r2SCAN predicts that an O atom (of a hydroxyl; neighbours Zn at 2.11 Å (which has 3 O), In at 2.16 Å (5 O), Ga at 2.28 Å (5 O); H at 0.965 Å; 0.97 Å from the defect) at interstitial H (charge -1; as a hydroxyl; nearest metals Zn at 2.6 Å, In at 2.7 Å, Ga at 2.7 Å, Zn at 2.8 Å and Ga at 2.9 Å) in low-density non-crystalline InGaZnO₄ (mass density 4.75 g/cm³) (remark: not checked against measurements; a learned potential made the glass; metals trap two of the electrons, and in HSE06 such forms are almost never as stable as charge +1; includes a lasting rearrangement of the glass; without the cell's charged background, about 0.2 eV higher per unit of positive charge; with the core hole its sign may differ) has an initial-state contribution to the O 1s binding energy shift from the average over O atoms in the defect-free film of 0.76 eV and an initial-state oxygen 1s core-electron binding energy minus that of the same atom without the defect of 1.04 eV.